Computed values

crystal	symmetry	case	method	remark	result
cubic Mg₂Cu	Fm-3m	in the unit cell of Mg₂Ni	DFT (PBEsol)	-	N(E) within ~0.2 eV of EF 0.444 states/eV per atom; mean Fermi velocity ⟨vF⟩ 9.828 10⁵ m/s; Hill-averaged shear modulus GH 14.09 GPa; Young's modulus E in the Hill approximation 39.40 GPa; elastic modulus C11 99.11 GPa; elastic modulus C12 46.93 GPa
orthorhombic NbTe₂	Fmm2	-	LAK	-	N(E) within ~0.2 eV of EF 0.890 states/eV per atom; mean Fermi velocity ⟨vF⟩ 2.708 10⁵ m/s
CdMoN2	P63mc	-1.5% uniaxial strain along [0001]	v2-sregTM	-	N(E) within ~0.2 eV of EF 0.135 states/eV per atom
tetragonal Mg₂Ir₄InGe₃	P-4m2	-	r²SCAN+SOC	doubtful	N(E) within ~0.2 eV of EF 0.306 states/eV per atom